| compound | space group | functional | density [g/cm³] | energy above competing phases [meV/atom] | cohesive energy [eV/atom] |
|---|---|---|---|---|---|
| chalcopyrite magnesium silicon arsenide | I-42d | r2SCAN+rVV10 | 3.62 | -21 | 3.60 |